## clean Rh(111), surface Rh atom (bonded to 9 Rh, and to O of the adsorbate; 0.1 Å above the adsorbate-free surface's top heavy atom) beside the adsorbed product of the step MoO2Cl* → MoO2* + Cl* (earlier: MoO2Cl2 dissociates at its bond to Cl), coverage 1.01 per nm²
RPBE ΔSCF on r2SCAN+rVV10 geometries results
remark: its lab check passed, but had no case like this; the product may have lower forms
Rh 3d5/2 core-level binding energy relative to EF (calibrated against one experimental peak): 307.13 eV
rhodium 3d5/2 core-electron binding energy shift (ΔCEBE) from the same level in the substrate: -0.09 eV